DFT results

r²SCAN+rVV10 gives KLaGeSe4 in P2_1 a net magnetic moment of 0.0 μB per atom. r2SCAN predicts that cubic perovskite SrMnO3 has a net magnetic moment of 0.0 μB per atom. r²SCAN+rVV10 predicts that Ag2CdCl4 in Imma has a net magnetic moment of 0.0 μB per atom. PBEsol predicts that NaLaS2 in R-3m has a net magnetic moment of 0.0 μB per atom. r2SCAN predicts that CaPd6Sn in P6_3/mmc has a net magnetic moment of 0.0 μB per atom. r2SCAN gives BiCuO2 in R-3m a net magnetic moment of 0.0 μB per atom. r²SCAN+rVV10 predicts that Li2PdF4 in P2_1/c has a net magnetic moment of 0.0 μB per atom. r2SCAN gives NaAuH2 in R-3m a net magnetic moment of 0.0 μB per atom. r2SCAN gives Y4GaS3 in I4/mmm a net magnetic moment of 0.0 μB per atom. r²SCAN+rVV10 gives Ac2TlIn in Pm-3m a net magnetic moment of 0.0 μB per atom. r²SCAN+rVV10 predicts that Zn2As2S in P222_1 has a net magnetic moment of 0.0 μB per atom. r2SCAN gives Li3Mg2SbTe2 in P6_3mc a net magnetic moment of 0.0 μB per atom. r2SCAN predicts that half-Heusler ZrPdGe in F-43m has a net magnetic moment of 0.0 μB per atom. r2SCAN gives PrNiH3 in Cmcm (remark: 4f moments left out) a net magnetic moment of 0.2 μB per atom. r2SCAN gives ScPd2Bi in Fm-3m a net magnetic moment of 0.0 μB per atom. r2SCAN gives Pd2BiTe in P-6m2 a net magnetic moment of 0.0 μB per atom.